Simulation summary

At the AM05 level, Zn₃S₂Te in P6₃mc shows a volume of 22.6 Å3/atom.
According to r2SCAN, Hf₃Nb₄N₇ in C2/m has a volume of 11.2 Å3/atom.
According to PBEsol, IrCo3Ag in R3m has a volume of 12.6 Å3/atom.
According to PBEsol, Ti₂MnNi₂CoAl₂ in P4̄m2 has a volume of 12.2 Å3/atom.